First-principles data

UHfS₄ in Imma, #74 / r²SCAN+rVV10 / PDOS(E_F) of uranium 6d orbitals per eV per atom of U: 0.088 / PDOS(E_F) of uranium 5f orbitals per eV per atom of U: 0.75 / PDOS(E_F) of hafnium 5d orbitals per eV per atom of Hf: 0.25 / PDOS(E_F) of sulfur 3p orbitals per eV per atom of S: 0.017
Ca₂Ni₂Si in C2/c, #15 / r²SCAN / PDOS(E_F) of calcium 3d orbitals per eV per atom of Ca: 0.31 / PDOS(E_F) of nickel 3d orbitals per eV per atom of Ni: 0.41 / PDOS(E_F) of silicon 3p orbitals per eV per atom of Si: 0.62
Sc8CuTe3 in Pm / r²SCAN / PDOS(E_F) of scandium 3d orbitals per eV per atom of Sc: 1.07 / PDOS(E_F) of copper 3d orbitals per eV per atom of Cu: 0.14 / PDOS(E_F) of tellurium 5s orbitals per eV per atom of Te: 0.007 / PDOS(E_F) of tellurium 5p orbitals per eV per atom of Te: 0.047
SrPt₂As₂ in P4/nmm, #129 / r²SCAN / PDOS(E_F) of strontium 4d orbitals per eV per atom of Sr: 0.41 / PDOS(E_F) of platinum 5d orbitals per eV per atom of Pt: 0.54 / PDOS(E_F) of arsenic 4s orbitals per eV per atom of As: 0.083 / PDOS(E_F) of arsenic 4p orbitals per eV per atom of As: 0.57
LuNi₂Al₃ in P6/mmm, #191 / r²SCAN / PDOS(E_F) of lutetium 5d orbitals per eV per atom of Lu: 0.57 / PDOS(E_F) of lutetium 4f orbitals per eV per atom of Lu: 0.002 / PDOS(E_F) of nickel 3d orbitals per eV per atom of Ni: 0.32 / PDOS(E_F) of aluminum 3p orbitals per eV per atom of Al: 0.21
CaLaPd2 in Amm2 / r²SCAN / PDOS(E_F) of calcium 3d orbitals per eV per atom of Ca: 0.33 / PDOS(E_F) of lanthanum 5d orbitals per eV per atom of La: 0.92 / PDOS(E_F) of lanthanum 4f orbitals per eV per atom of La: 0.083 / PDOS(E_F) of palladium 4d orbitals per eV per atom of Pd: 0.094
V6O11 in Cmcm / r²SCAN+U / PDOS(E_F) of vanadium 3d orbitals per eV per atom of V: 0.065 / PDOS(E_F) of oxygen 2p orbitals per eV per atom of O: 0.009
CaLa₂Rh₄Sn₃ in P4̄m2, #115 / r²SCAN / PDOS(E_F) of calcium 3d orbitals per eV per atom of Ca: 0.38 / PDOS(E_F) of lanthanum 5d orbitals per eV per atom of La: 0.86 / PDOS(E_F) of lanthanum 4f orbitals per eV per atom of La: 0.088 / PDOS(E_F) of rhodium 4d orbitals per eV per atom of Rh: 0.51 / PDOS(E_F) of tin 5s orbitals per eV per atom of Sn: 0.039 / PDOS(E_F) of tin 5p orbitals per eV per atom of Sn: 0.53
Sc₂Zn₂Sn in P4/mbm, #127 / r²SCAN / PDOS(E_F) of scandium 3d orbitals per eV per atom of Sc: 0.62 / PDOS(E_F) of zinc 3d orbitals per eV per atom of Zn: 0.010 / PDOS(E_F) of tin 5s orbitals per eV per atom of Sn: 0.016 / PDOS(E_F) of tin 5p orbitals per eV per atom of Sn: 0.11
Ba₄Ru₃NbO₁₂ in R3̄m, #166 / r²SCAN / PDOS(E_F) of barium 5d orbitals per eV per atom of Ba: 0.039 / PDOS(E_F) of ruthenium 4d orbitals per eV per atom of Ru: 1.06 / PDOS(E_F) of niobium 4d orbitals per eV per atom of Nb: 0.14 / PDOS(E_F) of oxygen 2p orbitals per eV per atom of O: 0.13
La₂Ni in C2/m, #12 / r²SCAN / PDOS(E_F) of lanthanum 5d orbitals per eV per atom of La: 0.92 / PDOS(E_F) of lanthanum 4f orbitals per eV per atom of La: 0.097 / PDOS(E_F) of nickel 3d orbitals per eV per atom of Ni: 0.31
Ag₃Sn in P6̄m2, #187 / r²SCAN / PDOS(E_F) of silver 4d orbitals per eV per atom of Ag: 0.045 / PDOS(E_F) of tin 5s orbitals per eV per atom of Sn: 0.11 / PDOS(E_F) of tin 5p orbitals per eV per atom of Sn: 0.47